Compound & Space group & Theory & Calculated bandgap [eV] \\
\hline
sodium silver iron sulfide NaAg2Fe5S9 & P21, No. 4 & DFT-HSE06 & 1.27 \\